delafossite AgRhO2 (R-3m) was studied in r2SCAN+rVV10, where its lowest optical phonon frequency at Γ equals 86 1/cm and its highest Γ-point phonon frequency including LO–TO splitting equals 651 1/cm. Cs2I3Br (C2/m) was studied in r2SCAN+rVV10, where its lowest optical phonon frequency at Γ equals 26 1/cm and its highest Γ-point phonon frequency including LO–TO splitting equals 168 1/cm. LiZn4P3 (R3m, rhombohedral) was studied in r2SCAN+rVV10, where its lowest optical phonon frequency at Γ equals 51 1/cm, its highest Γ-point phonon frequency including LO–TO splitting equals 374 1/cm and its mean polar phonon frequency equals 92 1/cm. Na2PdS2 (Immm, orthorhombic) was studied in r2SCAN+rVV10, where its lowest optical phonon frequency at Γ equals 106 1/cm and its highest Γ-point phonon frequency including LO–TO splitting equals 350 1/cm.